First-principles data

With PBEsol on HSE06 geometries, we obtain for Cl on the O site neighboring Al on the Zr site (ClO–AlZr) in monoclinic ZrO2 (charge -1, spin 1/2, on the O site with 3 Zr at a mean 2.09 Å, about C1 symmetry, nucleus: Al with 5 O at 1.82 to 2.03 Å and 1 Cl at 2.33 Å, part of the defect, 4.64 Å from the atom with the most spin) a net spin on the atom (in its Voronoi cell) of 0.000 electrons. Calculations on H at an interstitial site neighboring N on the O site (H_i–N_O) in alpha-quartz GeO2 (P3121) (charge 0, C1 symmetry, atom: the defect's N, with 1 H and 2 Ge as neighbours) with r2SCAN meta-GGA yield an on-site force constant (stiffest axis, with all other atoms held) of 50.5 eV/Å², an on-site force constant (middle axis, with all other atoms held) of 40.8 eV/Å² and an on-site force constant (softest axis, with all other atoms held) of 7.44 eV/Å². With HSE06 on r²SCAN geometries, we obtain for a Ga atom (neighbours O at 1.82, 1.89 and 1.93 Å; nearest metal Zn at 2.72 Å; 2.33 Å from the defect) with the most spin in its sphere at an O vacancy holding one H (charge 0; as H on metal; the missing O was bonded to 1 In, 2 Ga and 1 Zn; nearest metals Zn at 1.7 Å, Ga at 1.9 Å, Ga at 2.3 Å, In at 2.7 Å and Ga at 3.2 Å) in amorphous In-Ga-Zn oxide (In:Ga:Zn = 1:3:6) (remark: not checked against measurements; a learned potential made the glass; it may ionize in a larger cell; this method's Ga and In couplings were 30 to 70% too small in two measured radicals; the isotropic part lacks core polarization; this form is never the stable one in HSE06) an isotropic ⁶⁹Ga hyperfine coupling of 2323 MHz, a principal ⁶⁹Ga hyperfine value (smallest in size) of 2257 MHz, a principal ⁶⁹Ga hyperfine value (middle in size) of 2263 MHz and a principal ⁶⁹Ga hyperfine value (largest in size) of 2447 MHz. Calculations on the band of the antisymmetric Pt-C stretch of CH3 bonded to Pt (2 modes per cell) at the reacting site after the step Pt(MeCp)Me3 → C9H15Pt* + H* (Pt(MeCp)Me3 dissociates at a C-H bond of the ring's methyl) on bare Ru(0001) (1.0 nm² cell) with r²SCAN+rVV10 (remark: such values missed their lab check in r2SCAN+rVV10; the product may have lower forms) yield a harmonic wavenumber (intensity-weighted mean) of 564 cm-1 and a harmonic wavenumber with D in place of H of 518 cm-1. Calculations on an O atom (bonded to 2 Ga and 1 Zn; 3.99 Å from the defect) at an O vacancy with one H 3.6 Å away (charge -1; as H on metal; the missing O was bonded to 1 Ga and 3 Zn; the metals nearest to the vacant site are Zn at 1.2 Å, Ga at 1.6 Å, Zn at 2.4 Å, Ga at 3.0 Å and Ga at 3.5 Å) in a-InGaZnO (In:Ga:Zn = 1:3:2) with r2SCAN meta-GGA (remark: such values missed their lab check; a learned potential made the glass; metals trap two of the electrons, and in HSE06 such forms are almost never as stable as charge +1) yield a quadrupole coupling C_Q of ¹⁷O of 4.27 MHz and a field-gradient asymmetry η of 0.22. Calculations on an isolated Al2O3(-201) slab of 4 cation layers built from the θ phase (C2/m) (hkl relative to a 11.8 Å × 2.9 Å × 5.6 Å cell, unpassivated) with r²SCAN+rVV10 (remark: not checked against measurements; the k-mesh can miss a band edge) yield an electron affinity (from the bulk band edge, mean of both faces) of 2.32 eV. With RPBE//rev-vdW-DF2, we obtain for the elementary step *MoI → *Mo + *I on the Si-terminated (110) surface of Mo5Si3 (remark: this method puts whole depositions too far uphill) a reaction energy (each species adsorbed separately) of 0.54 eV. Calculations on Ta(NtBu)(NEt2)3 adsorbed on bare wurtzite ZnO(10-10) (molecularly adsorbed at 0.54 per nm²) with r²SCAN+rVV10 yield a deformation energy of the surface of 1.07 eV, a deformation energy of the adsorbate of 3.26 eV, an interaction energy of the deformed adsorbate and surface of -7.48 eV and a nonlocal dispersion term of the adsorption energy of -1.32 eV. With r²SCAN+rVV10, we obtain for one He atom in amorphous phase of GeSe (TS geometry at one supercell's bottleneck, centred 2.15 Å from the nearest atom of the empty host, with a closest He–Se contact of 2.60 Å) (remark: a learned potential made the glass) a harmonic wavenumber of the guest with the glass held still (highest mode) of 470 cm-1 and a harmonic wavenumber of the guest with the glass held still (2nd highest mode) of 300 cm-1. Calculations on the etch step (*N)SiF3 + CHF3(g) → *N(CHF2) + SiF4(g) (CHF3 breaking the last Si-N back bond; once the site has reacted with 2 HF) on β-phase Si3N4 (0001) surface functionalized with NH2 at 6.0 groups/nm² and NH at 6.0 groups/nm² (periodic slab with a lateral area of 1.50 nm²) with transition-state theory on r²SCAN+rVV10 (remark: this method missed its lab check on barriers) yield a log10 of the rate of crossing the barrier in s⁻¹ (from the gas at 1 Torr, per free site, 25 °C) of -46.4, a log10 of the rate of crossing the barrier in s⁻¹ (from the gas at 1 Torr, per free site, 250 °C) of -26.2, a log10 of the rate of crossing the barrier in s⁻¹ (from the gas at 1 Torr, per free site, 600 °C) of -15.2, a log10 of the rate constant of crossing the barrier in s⁻¹ (from the adsorbed state, 25 °C) of -42.7, a log10 of the rate constant of crossing the barrier in s⁻¹ (from the adsorbed state, 250 °C) of -19.8 and a log10 of the rate constant of crossing the barrier in s⁻¹ (from the adsorbed state, 600 °C) of -7.5. Calculations on the band of the O-H stretch of hydrogen-bonded OH bonded to Si (one mode per cell) at the reacting site after the step O-HfCl3* + H2O2 → O-HfCl2(OOH)* + HCl (earlier: HfCl4 binds at O-H and loses Cl as HCl) on α-cristobalite SiO2(101) with 4.9 single silanols per nm² (1.6 nm² cell) with HSE06-D3(BJ) (remark: not checked against measurements; the product may have lower forms) yield an infrared intensity (per cell, field normal to the surface) of 130 km/mol. With DFT (PBEsol), we obtain for the band of the symmetric Sn-H stretch of SnH3 bonded to Si (one mode per cell) at the reacting site after the step SnH4(g) → SnH3* + H* (at two bonded surface atoms (bare Si and bare Si)) on otherwise H-saturated Si(110) surface (lateral cell size 1.3 nm²) (remark: the product may have lower forms) a harmonic wavenumber of 1843 cm-1. Calculations on lutetium-doped HfO2 in the polar Pca2_1 phase, Lu on 6.25% of cation sites with compensating V_O on 1.56% of O sites (lattice-matched to the polar phase's (111) plane under +2% biaxial strain, own minimum-energy orientation, cation disorder from a single Hf30Lu2O63 SQS) with HSE06 on r²SCAN+rVV10 geometries (remark: not checked against measurements) yield an energy relative to the polar Pca21 film of 0.1 meV per formula unit. Calculations on the exchange reaction ZrF4(g) + GeH4(g) → ZrHF3(g) + GeH3F(g) with ωB97X-D3(BJ) yield a Zr-H distance (new bond in the first product) of 1.85 Å, a Zr-H Mayer bond order (new bond in the first product) of 0.97, a Hirshfeld charge on the Zr in the first product of 0.95 e, a Ge-F distance (new bond in the second product) of 1.75 Å, a Ge-F Mayer bond order (new bond in the second product) of 0.92 and a Hirshfeld charge on the Ge in the second product of 0.41 e. With PBEsol on HSE06 geometries, we obtain for Ge on Y's site next to N on O's site in cubic Y2O3 (Ia-3) (charge +3, spin 1/2, on the Y site with 6 O at a mean 2.28 Å, about C1 symmetry) a net spin on all the Ge atoms of 0.00 electrons, a net spin on all the N atoms of 0.66 electrons, a net spin on all the O atoms of 0.32 electrons and a net spin on all the Y atoms of 0.02 electrons. With optB88-vdW//rev-vdW-DF2, we obtain for SiH3SiH2 on Rh(111) with 1.3 hfac nm⁻² preadsorbed (1.57 nm² cell, hfac: hexafluoroacetylacetonate) (remark: the same calculation in rev-vdW-DF2 missed its lab check on clean surfaces) a formation energy (against SiH4(g) and H2(g)) of -2.49 eV. Calculations on the band of the Mo-Cl stretch of Cl bonded to Mo (mixed with the skeletal bend at Mo bonded to Cl, Ge and two O; one mode per cell) at the reacting site after the step Ge-H* + MoO2Cl2 → Ge-MoO2Cl* + HCl on Ge(111), with one H on each top Ge atom (1.2 nm² cell) with r²SCAN+rVV10 (remark: not checked against measurements; the product may have lower forms) yield an infrared intensity (per cell, field normal to the surface) of 16 km/mol. Calculations on hydrolysis of the Si–O bond in SiF3-OHf(OH)3 (hafnium silicate cluster model) by water in aqueous solution (+3 explicit H2O, pure H2O, associative) with LC-ωPBE-D3(BJ)/SMD//B3LYP-D4 (remark: this method missed its lab check; the change with temperature is unreliable; the metal has fewer neighbors than in many solids, so may react far more easily than its film; the metal may hold too few waters; forms with a further bridge, which can be much lower, were left out) yield a log10 of the Eyring rate per bond in s⁻¹ (80 °C, in pure water) of 5.7 and a log10 of the Eyring rate per bond in s⁻¹ (160 °C, in pure water) of 6.9. Calculations on the loss of one Cl ligand from Al(N(CH3)2)Cl2* to form Al(N(CH3)2)Cl* and Cl* on NiAl(100) with Al termination with RPBE//rev-vdW-DF2 (remark: this method puts whole depositions too far uphill) yield a reaction energy (each species adsorbed separately) of -0.23 eV. With r²SCAN with a full core hole, we obtain for an O atom (neighbours Ga at 1.86 Å (which has 5 O), Ga at 1.89 Å (5 O), Ga at 1.91 Å (4 O)) in indium gallium oxide (amorphous, 1 In per 5 Ga) (quenched, defect-free, sample ID 6, 1 eV broadening applied, energy calibrant: measured ZnO peak) (remark: not checked against measurements; a learned potential made the glass) a peak cross-section of the O K-edge absorption (1st of 3 peaks) of 1.51 Mb, a peak cross-section of the O K-edge absorption (2nd of 3 peaks) of 0.68 Mb and a peak cross-section of the O K-edge absorption (3rd of 3 peaks) of 0.44 Mb. Calculations on the reaction Si2H6* → SiH3SiH2* + H* on Si-terminated tetragonal WSi2(112) precovered with 6.4 Br per nm² (1.24 nm² cell) with r²SCAN+rVV10//rev-vdW-DF2 (remark: the same calculation in rev-vdW-DF2 missed its lab check on clean surfaces' barriers; the layer has a lower arrangement that the search missed; the saddle has no imaginary mode on a rigid slab; the surface itself rearranges; the saddle is mainly another motion than the bond's breaking) yield an energy of the transition state relative to the gas-phase reactant of 0.65 eV and an energy of the transition state less that on the clean surface, both relative to the gas of 0.73 eV. With HSE06 hybrid DFT, we obtain for a missing Al atom neighboring Ca on the Al site (VAl–CaAl) in w-AlN (spin state with total moment 1 μB for defect charge -1 and 2 μB for defect charge -2, metastable form of the defect at charge -2) (remark: the pair isn't bound at some charges) a transition level above valence band (-1/-2) of 4.18 eV and a transition level below conduction band (-1/-2) of 1.42 eV. Calculations on the dissociation of adsorbed IrF6 into adsorbed IrF5 and F on O-precovered Ir(211) (7.3 O atoms per nm²) (simulation cell of 1.09 nm² in the surface plane) with r²SCAN+rVV10//rev-vdW-DF2 (remark: the same calculation in rev-vdW-DF2 missed its lab check on clean surfaces' barriers; the layer rearranges into a higher form than its reference, and a lower one may exist; it binds differently on the clean surface) yield an energy of the transition state less that on the clean surface, both relative to the gas of 2.14 eV. With r2SCAN meta-GGA, we obtain for the recoil ejection of W from the surface of W(110)-(2×1)-O, 0.5 ML O in threefold hollow sites (kick along the outward normal to W, 10 W-W and 2 W-O bonds to the surface, 1.14 Å below the highest atom, 1.13 nm² cell at 0 K) (remark: this method missed its lab check on differences between elements' cohesive energies; the free atom's calculated spin isn't the real one's) a frozen-atom removal energy (to take neutral W far away with every atom frozen) of 11.38 eV. Calculations on Ti on Hf's site next to a vacancy of O in monoclinic HfO2 (P21/c) (on the O site with 4 Hf neighbours at a mean 2.20 Å, net spin 1 μB at charge -1 and 2 μB at charge -2) with DD-r²SCAN (remark: such values missed their lab check) yield a relaxation energy (charge -1, from the geometry of charge -2) of 0.86 eV, a Huang Rhys factor (charge -1, from the geometry of charge -2) of 17, an effective phonon energy (charge -1, along the -1/-2 configuration coordinate) of 43 meV, a relaxation energy (charge -2, from the geometry of charge -1) of 0.83 eV, a Huang Rhys factor (charge -2, from the geometry of charge -1) of 17 and an effective phonon energy (charge -2, along the -1/-2 configuration coordinate) of 41 meV. Calculations on the [11-2]-oriented open step edge on the (111) face of CoSi2 (fluorite structure, unreconstructed, terraces terminated by a complete Si-Co-Si trilayer, single-layer step, from vicinal (597) with terrace width 13.2 Å, third most stable edge termination in PBEsol at mid-range chemical potentials, lowest-coordinated atom 4-fold Co, Si deficit of 1 per period relative to bulk plus terraces) with LDA on rescaled PBEsol geometries (remark: such dipoles came out smaller than the few measured ones) yield a step dipole moment per period (positive if it lowers the work function) of 0.659 D. With RPBE on r²SCAN geometries, we obtain for Re migration by the vacancy mechanism in Ti2N (P42/mnm) (on Ti's site, paired with a vacancy of Ti) (remark: the same calculation in r2SCAN missed its lab check) an activation energy of diffusion at a fixed vacancy concentration of 3.08 eV. With r2SCAN meta-GGA, we obtain for InAlP2 (P-4m2) with Sn on 3.12% of the In sites (3.4×10²⁰ cm⁻³) (ordered alloy, periodic array of neutral dopants, at the undoped r2SCAN lattice, no spin-orbit coupling) (remark: not checked against measurements; its carriers are neither clearly free nor bound) a band velocity relative to the undoped band's (corrected for the array's band folding, conduction band, at the level that one electron per dopant would reach) of 0.95, a spectral weight kept by the unfolded band (conduction band, at the level that one electron per dopant would reach) of 67 %, a share of the band on Sn (conduction band, at the level that one electron per dopant would reach) of 12 % and a share of the band on the replaced atom before doping (conduction band, at the level that one electron per dopant would reach) of 1.4 %. Calculations on the SnSSe-on-SnSe2 bilayer, with the SnSSe layer ordered Se-Sn-S upward, going from AbC AbC to AbC BcA stacking by sliding (registry given bottom first, anions in caps, strained to a shared lattice constant a) with r²SCAN+rVV10 (remark: not checked against measurements) yield a lattice constant of 3.774 Å, a biaxial strain of the SnSe2 layer of -1.08 %, a biaxial strain of the SnSSe (Se-Sn-S from the bottom) layer of 1.02 %, a magnitude of the electrostatic potential step across a lone SnSSe layer on this lattice of 0.300 V, a change in the electrostatic potential step (vacuum above minus below) of -0.6 mV and a switchable 2D polarization (half the magnitude of the change in the vertical dipole per area) of 0.002 pC/m. With r2SCAN meta-GGA, we obtain for a Zn atom (bonded to 3 O; to 4 O without the defect; 2.14 Å from the defect) at an O vacancy with two H 3.4 and 5.8 Å away (charge +2; as one H on metal and a hydroxyl; the missing O was bonded to 2 Ga and 1 Zn; the metals nearest to the vacant site are Ga at 1.7 Å, Ga at 2.0 Å, Zn at 2.2 Å, Ga at 3.3 Å and Zn at 3.4 Å) in gallium zinc oxide (amorphous, 2 Ga per 1 Zn) (remark: such values missed their lab check; a learned potential made the glass; includes a lasting rearrangement of the glass) a quadrupole coupling C_Q of ⁶⁷Zn of 51.5 MHz and a field-gradient asymmetry η of 0.62. With TASK on r²SCAN geometries, we obtain for InAlP2 (space group P-4m2) with 12.5% of the In atoms replaced by Cd (1.4×10²¹ cm⁻³) (chemically ordered alloy, periodic neutral impurities, r2SCAN lattice of the undoped host, spin-orbit coupling neglected) (remark: the same calculation in HSE06 missed its lab check; the band edge that is followed isn't the host's outermost in this method) a computed change in the band gap on doping (between the host-like band edges) of -0.046 eV. Calculations on gaseous Rh(NH2)2F4 with ωB97M-V//ωB97X-D3(BJ) yield a ground-state spin multiplicity of 4.